InGaZnO4 (amorphous, low density, 5.53 g/cm³), Ga atom (bonded to 5 O at 1.87 to 2.14 Å), defect-free, quenched sample 7
functional: r²SCAN
remark: such values missed their lab check; a learned potential made the glass
⁷¹Ga NMR quadrupolar coupling parameter C_Q: -18.8 MHz
electric field gradient asymmetry parameter: 0.40

non-crystalline Ga2O3, Ga atom (bonded to 5 O; 3.75 Å from the defect) at an O vacancy holding one H (charge +1; as H on metal; the missing O was bonded to 3 Ga; nearest metals Ga at 1.8 Å, Ga at 2.0 Å, Ga at 2.3 Å, Ga at 3.1 Å and Ga at 3.2 Å)
functional: r²SCAN
remark: such values missed their lab check; a learned potential made the glass; the sign means little, as η is near 1
⁷¹Ga NMR quadrupolar coupling parameter C_Q: 19.7 MHz
electric field gradient asymmetry parameter: 0.92

amorphous mixed oxide of indium, gallium and zinc in the atomic proportions 1:1:2, Ga atom (bonded to 4 O; 3.03 Å from the defect) at an O vacancy (charge +2; the missing O was bonded to 2 In and 2 Zn; nearest metals Zn at 1.7 Å, In at 2.6 Å, Ga at 3.0 Å, Zn at 3.1 Å and Zn at 3.2 Å)
functional: r²SCAN
remark: such values missed their lab check; a learned potential made the glass; includes a lasting rearrangement of the glass
⁷¹Ga NMR quadrupolar coupling parameter C_Q: 12.6 MHz
electric field gradient asymmetry parameter: 0.66

amorphous In-Ga-O with In:Ga = 1:1, Ga atom (bonded to 4 O; to 5 O without the defect; 2.43 Å from the defect) at interstitial H (charge -1; as a hydroxyl; nearest metals Ga at 2.4 Å, In at 2.6 Å, In at 2.7 Å, Ga at 2.8 Å and Ga at 2.9 Å)
functional: LAK on r2SCAN geometries
remark: such values missed their lab check; a learned potential made the glass; the structure isn't a minimum in HSE06; metals trap two of the electrons, and in HSE06 such forms are almost never as stable as charge +1; includes a lasting rearrangement of the glass
⁷¹Ga NMR quadrupolar coupling parameter C_Q: -10.5 MHz

amorphous mixed oxide of indium, gallium and zinc in the atomic proportions 1:3:2, Ga atom (bonded to 4 O; 3.72 Å from the defect) at interstitial H (charge -1; as H on metal; nearest metals Zn at 1.6 Å, Ga at 1.8 Å, Zn at 2.8 Å, Zn at 2.9 Å and Ga at 2.9 Å)
functional: HSE06 on r2SCAN geometries
remark: such values missed their lab check; a learned potential made the glass; usually not the lowest form at this charge
⁷¹Ga NMR quadrupolar coupling parameter C_Q: -13.7 MHz

amorphous mixed oxide of indium, gallium and zinc in the atomic proportions 2:1:1, Ga atom (bonded to 4 O at 1.83 to 1.89 Å) (the highest in coupling of 3 such), defect-free, quenched sample 6
functional: r²SCAN
remark: such values missed their lab check; a learned potential made the glass
⁷¹Ga NMR quadrupolar coupling parameter C_Q: 19.0 MHz
electric field gradient asymmetry parameter: 0.10